HISS + one-dimensional multiphonon theory with HSE06 coupling run on 4H-SiC, Ti–Be defect pair (Ti_Si–Be_Si), on the hexagonal site of Si and the quasi-cubic site of Si, net spin 2 μB at charge 0 and 1 μB at charge -1 (remark: the spin is unsure; from an extrapolated curve; near or past the s-wave limit, so it only shows fast capture; such values missed their lab check badly, and real capture can be far faster) finished: hole trapping cross-section at 300 K, direct multiphonon mechanism, trap charge -1 before capture = 6.2e-13 cm²
DD-r2SCAN + one-dimensional multiphonon theory with HSE06 coupling run on gallium nitride (GaN), Sc–Li defect pair (Sc_Ga–Li_Ga), net spin 2 μB at charge 0 and 1 μB at charge -1 (remark: the spin is unsure; from an extrapolated curve; near or past the s-wave limit, so it only shows fast capture; such values missed their lab check badly, and real capture can be far faster) finished: hole trapping cross-section at 300 K, direct multiphonon mechanism, trap charge -1 before capture = 1.3e-13 cm²